wurtzite Al₀.₇₅Sc₀.₂₅N doped with 8.33% B on the cation sites, (0001) film, +1% epitaxial strain, one Al₃₂Sc₁₂B₄N₄₈ SQS supercell by r2SCAN+rVV10 -> mean Born effective charge of N (perpendicular to c) -2.69 e, mean Born effective charge of N (along c) -2.89 e
wurtzite AlN with Li on 8.33% of the cation sites and Ta on 8.33% of the cation sites, stress-free, one quasi-random Al40Li4Ta4N48 cell by r2SCAN+rVV10 -> mean Born effective charge of N (perpendicular to c) -2.56 e, mean Born effective charge of N (along c) -2.81 e
wurtzite Ga₀.₇₅Sc₀.₂₅N doped with 16.7% Lu on the cation sites, fully relaxed, single Ga₂₈Sc₁₂Lu₈N₄₈ SQS by r2SCAN+rVV10 -> mean Born effective charge of N (perpendicular to c) -2.84 e, mean Born effective charge of N (along c) -3.02 e
wurtzite GaN with Li on 4.17% of the cation sites and Hf on 8.33% of the cation sites, stress-free, one quasi-random Ga42Hf4Li2N48 cell by r2SCAN+rVV10 -> mean Born effective charge of N (perpendicular to c) -2.66 e, mean Born effective charge of N (along c) -2.81 e
wurtzite AlN with Ca on 12.5% of the cation sites and Hf on 12.5% of the cation sites, stress-free, one quasi-random Al36Ca6Hf6N48 cell by r2SCAN+rVV10 -> mean Born effective charge of N (perpendicular to c) -2.66 e, mean Born effective charge of N (along c) -2.81 e
wurtzite GaN co-doped with Sr (4.17% of cation sites) and Zr (4.17% of cation sites), fully relaxed, single Ga₄₄Sr₂Zr₂N₄₈ SQS by r2SCAN+rVV10 -> mean Born effective charge of N (perpendicular to c) -2.69 e, mean Born effective charge of N (along c) -2.84 e
wurtzite Al₀.₆₇Sc₀.₃₃N with Hf on 2.08% of the cation sites and C on 2.08% of the anion sites, fully relaxed, single Al₃₁Sc₁₆HfCN₄₇ SQS by r2SCAN+rVV10 -> mean Born effective charge of N (perpendicular to c) -2.79 e, mean Born effective charge of N (along c) -2.96 e, mean Born effective charge of C (perpendicular to c) -2.51 e, mean Born effective charge of C (along c) -3.39 e
wurtzite GaN co-doped with Li (2.08% of cation sites) and Hf (4.17% of cation sites), fully relaxed, single Ga₄₅Hf₂LiN₄₈ SQS by r2SCAN+rVV10 -> mean Born effective charge of N (perpendicular to c) -2.65 e, mean Born effective charge of N (along c) -2.79 e
wurtzite GaN with Be on 8.33% of the cation sites and Zr on 8.33% of the cation sites, stress-free, one quasi-random Ga40Be4Zr4N48 cell by r2SCAN+rVV10 -> mean Born effective charge of N (perpendicular to c) -2.69 e, mean Born effective charge of N (along c) -2.86 e
wurtzite AlN co-doped with Zn (25% of cation sites) and Si (25% of cation sites), fully relaxed, single Al₂₄Zn₁₂Si₁₂N₄₈ SQS by r2SCAN+rVV10 -> mean Born effective charge of N (perpendicular to c) -2.55 e, mean Born effective charge of N (along c) -2.67 e
wurtzite Al₀.₇₅Sc₀.₂₅N doped with 4.17% La on the cation sites, fully relaxed, single Al₃₄Sc₁₂La₂N₄₈ SQS by r2SCAN+rVV10 -> mean Born effective charge of N (perpendicular to c) -2.78 e, mean Born effective charge of N (along c) -2.91 e
wurtzite GaN co-doped with Li (4.17% of cation sites) and Si (8.33% of cation sites), fully relaxed, single Ga₄₂Si₄Li₂N₄₈ SQS by r2SCAN+rVV10 -> mean Born effective charge of N (perpendicular to c) -2.61 e, mean Born effective charge of N (along c) -2.73 e